Simulation summary

LAK on r2SCAN+rVV10 geometries gives 2H-phase MoS2 (P63/mmc) with 12.5% substitution of Nb for Mo (dopant density 2.3×10²¹ cm⁻³) (bulk layered compound, periodic impurities in the neutral charge state, lattice vectors from r2SCAN+rVV10 before doping, SOC off) (remark: the same calculation in HSE06 missed its lab check) a calculated band-gap change ΔEg for jellium hole doping of the pure host to the same carrier concentration of 0.011 eV, an optical effective mass m*_opt of the dopant-free host with as many holes and a uniform neutralizing background of 0.978 m0 and an unscreened plasma frequency ħω_p (undoped host, same hole density, compensating jellium) of 1.80 eV.

DFT-r2SCAN predicts that InAs (F-43m) with C replacing 3.7% of the As atoms (6.6×10²⁰ cm⁻³) (regular array of uncharged dopant atoms, r2SCAN+rVV10-optimized cell of the undoped host, spin-orbit effects omitted) (remark: the same calculation in HSE06 missed its lab check) has a calculated band-gap change ΔEg for jellium hole doping of the pure host to the same carrier concentration of 0.012 eV, an increase in the absorption threshold energy on adding the same number of holes to the undoped host in jellium of 0.442 eV, an optical effective mass m*_opt of the dopant-free host with as many holes and a uniform neutralizing background of 0.482 m0 and an unscreened plasma frequency ħω_p (undoped host, same hole density, compensating jellium) of 1.37 eV.

DFT-r2SCAN gives InAs (F-43m) with C replacing 1.56% of the As atoms (2.8×10²⁰ cm⁻³) (regular array of uncharged dopant atoms, r2SCAN+rVV10-optimized cell of the undoped host, spin-orbit effects omitted) (remark: the same calculation in HSE06 missed its lab check) a calculated band-gap change ΔEg for jellium hole doping of the pure host to the same carrier concentration of 0.005 eV, an increase in the absorption threshold energy on adding the same number of holes to the undoped host in jellium of 0.252 eV, an optical effective mass m*_opt of the dopant-free host with as many holes and a uniform neutralizing background of 0.470 m0 and an unscreened plasma frequency ħω_p (undoped host, same hole density, compensating jellium) of 0.903 eV.

DFT-r2SCAN gives R3m InGaZnO4 with 11.1% of the Ga atoms replaced by W (1.4×10²¹ cm⁻³) (periodically doped crystal, Ga and Zn segregated by layer, neutral dopants in a Cs configuration, cell held at the pristine r2SCAN size and shape, no spin-orbit interaction) (remark: the same calculation in HSE06 missed its lab check; another form is close in energy, and other methods may prefer it) a calculated band-gap change ΔEg for jellium electron doping of the pure host to the same carrier concentration of -0.002 eV, an absorption-edge upshift ΔE (undoped host + jellium, same electron concentration n) of 1.354 eV, a m*_opt (undoped host + jellium, same electron concentration) of 0.465 m0 and a bare plasma frequency ωp of the dopant-free host with equally many electrons in jellium of 2.01 eV.

DFT-r2SCAN gives 4H-SiC:Bi (P63mc, [Bi] = 1.3×10²¹ cm⁻³, 2.78% of C sites) (periodic supercell, dopant charge state q = 0, h site next to 4 Si, undoped r2SCAN cell parameters, site point group 3m, SOC not included) (remark: the same calculation in HSE06 missed its lab check; another form is close in energy, and other methods may prefer it) a calculated band-gap change ΔEg for jellium electron doping of the pure host to the same carrier concentration of -0.012 eV, a m*_opt (undoped host + jellium, same electron concentration) of 0.443 m0 and a bare plasma frequency ωp of the dopant-free host with equally many electrons in jellium of 2.05 eV.

HSE06 on r2SCAN geometries gives 4H-SiC:Sb (P63mc, [Sb] = 1.3×10²¹ cm⁻³, 2.78% of C sites) (periodic supercell, dopant charge state q = 0, h site next to 4 Si, undoped r2SCAN cell parameters, site point group 3m, SOC not included) (remark: this method missed its lab check; another form is close in energy, and other methods may prefer it) a calculated band-gap change ΔEg for jellium electron doping of the pure host to the same carrier concentration of -0.046 eV, a m*_opt (undoped host + jellium, same electron concentration) of 0.427 m0 and a bare plasma frequency ωp of the dopant-free host with equally many electrons in jellium of 2.08 eV.

HSE06 on r2SCAN+rVV10 geometries gives 2H-WSe2 (P63/mmc) with a substitutional Nb_W density of 6.7×10²⁰ cm⁻³ (4.17% of the W sublattice) (bulk layered compound, periodic impurities in the neutral charge state, lattice vectors from r2SCAN+rVV10 before doping, SOC off) (remark: this method missed its lab check) a calculated band-gap change ΔEg for jellium hole doping of the pure host to the same carrier concentration of -0.030 eV.

HSE06 on r2SCAN geometries gives SnO2:H (P42/mnm, 1.56% of O sites, [H] = 8.6×10²⁰ cm⁻³) (neutral dopants in a periodic supercell, undoped r2SCAN lattice parameters, without SOC) (remark: this method missed its lab check) a calculated band-gap change ΔEg for jellium electron doping of the pure host to the same carrier concentration of -0.086 eV, an absorption-edge upshift ΔE (undoped host + jellium, same electron concentration n) of 1.238 eV, a m*_opt (undoped host + jellium, same electron concentration) of 0.354 m0 and a bare plasma frequency ωp of the dopant-free host with equally many electrons in jellium of 1.83 eV.

HSE06 on r2SCAN geometries gives In2O3 (Ia-3) with W on 3.12% of the In sites (9.5×10²⁰ cm⁻³) (periodic array of neutral dopants, site beside 6 O, at the undoped r2SCAN lattice, site symmetry 2, no spin-orbit coupling) (remark: this method missed its lab check; another form is close in energy, and other methods may prefer it) a calculated band-gap change ΔEg for jellium electron doping of the pure host to the same carrier concentration of -0.108 eV, an absorption-edge upshift ΔE (undoped host + jellium, same electron concentration n) of 1.134 eV, a m*_opt (undoped host + jellium, same electron concentration) of 0.368 m0 and a bare plasma frequency ωp of the dopant-free host with equally many electrons in jellium of 1.89 eV.

DFT-r2SCAN predicts that SiGe (F-43m) with P replacing 0.926% of the Ge atoms (2.2×10²⁰ cm⁻³) (chemically ordered alloy, periodic neutral impurities, r2SCAN lattice of the undoped host, spin-orbit coupling neglected) (remark: the same calculation in HSE06 missed its lab check) has a calculated band-gap change ΔEg for jellium electron doping of the pure host to the same carrier concentration of -0.002 eV, a m*_opt (undoped host + jellium, same electron concentration) of 0.315 m0 and a bare plasma frequency ωp of the dopant-free host with equally many electrons in jellium of 0.974 eV.

LAK on r2SCAN geometries predicts that heavily Cd-doped GaN (P6₃mc) at a doping level of 9.2×10²⁰ cm⁻³ (2.08% of Ga replaced) (neutral dopants in a periodic supercell, undoped r2SCAN lattice parameters, without SOC) (remark: the same calculation in HSE06 missed its lab check) has a calculated band-gap change ΔEg for jellium hole doping of the pure host to the same carrier concentration of 0.020 eV, an increase in the absorption threshold energy on adding the same number of holes to the undoped host in jellium of 0.247 eV, an optical effective mass m*_opt of the dopant-free host with as many holes and a uniform neutralizing background of 1.47 m0 and an unscreened plasma frequency ħω_p (undoped host, same hole density, compensating jellium) of 0.925 eV.

TASK on r2SCAN geometries predicts that R3m-structured InGaZnO4 with 7.7×10²⁰ Sb atoms per cubic centimeter in place of 6.25% of its Zn atoms (periodically doped crystal, Ga and Zn segregated by layer, neutral dopants in a Cs configuration, cell held at the pristine r2SCAN size and shape, no spin-orbit interaction) (remark: the same calculation in HSE06 missed its lab check) has a calculated band-gap change ΔEg for jellium electron doping of the pure host to the same carrier concentration of -0.023 eV, an absorption-edge upshift ΔE (undoped host + jellium, same electron concentration n) of 0.906 eV, a m*_opt (undoped host + jellium, same electron concentration) of 0.399 m0 and a bare plasma frequency ωp of the dopant-free host with equally many electrons in jellium of 1.63 eV.

LAK on r2SCAN geometries predicts that 7.6×10²⁰ cm⁻³ P-doped SiC (polytype 3C, F-43m, C-site dopant fraction 1.56%) (neutral dopants in a periodic supercell, undoped r2SCAN lattice parameters, without SOC) (remark: the same calculation in HSE06 missed its lab check) has a calculated band-gap change ΔEg for jellium electron doping of the pure host to the same carrier concentration of -0.025 eV, a m*_opt (undoped host + jellium, same electron concentration) of 0.350 m0 and a bare plasma frequency ωp of the dopant-free host with equally many electrons in jellium of 1.72 eV.

TASK on r2SCAN geometries gives SnO2 (P42/mnm) with P on 4.17% of the Sn sites (1.1×10²¹ cm⁻³) (periodic array of neutral dopants, at the undoped r2SCAN lattice, no spin-orbit coupling) (remark: the same calculation in HSE06 missed its lab check) a calculated band-gap change ΔEg for jellium electron doping of the pure host to the same carrier concentration of -0.021 eV, an absorption-edge upshift ΔE (undoped host + jellium, same electron concentration n) of 1.390 eV, a m*_opt (undoped host + jellium, same electron concentration) of 0.412 m0 and a bare plasma frequency ωp of the dopant-free host with equally many electrons in jellium of 1.96 eV.

TASK on r2SCAN geometries gives bulk ZnO (P63mc) in which zirconium occupies 6.25% of the zinc positions (impurity density 2.6×10²¹ cm⁻³) (neutral dopants in a periodic supercell, undoped r2SCAN lattice parameters, without SOC) (remark: the same calculation in HSE06 missed its lab check) a calculated band-gap change ΔEg for jellium electron doping of the pure host to the same carrier concentration of -0.279 eV, an absorption-edge upshift ΔE (undoped host + jellium, same electron concentration n) of 2.518 eV, a m*_opt (undoped host + jellium, same electron concentration) of 0.665 m0 and a bare plasma frequency ωp of the dopant-free host with equally many electrons in jellium of 3.31 eV.